First-principles data

ferroelectric o-phase (Pca21) Hf$_{0.5}$Zr$_{0.5}$O$_2$ (001) layer between two grounded W (110) contacts, 8 cation planes thick, ordered alloy, bcc W strained to fit the film, abrupt single-domain model, polarization counted from cubic fluorite, with Mg in place of all the outermost cations and 1 O removed for each outermost cation at its top interface; r2SCAN+rVV10 (remark: not checked against measurements); difference in electron barrier height averaged over both contacts (upward minus downward polarisation) -0.35 eV; areal energy difference ΔE/A (polarised up minus polarised down) -0.38 J m-2; top-electrode voltage needed to cancel the built-in energy bias between the two polarities, to first order 0.34 V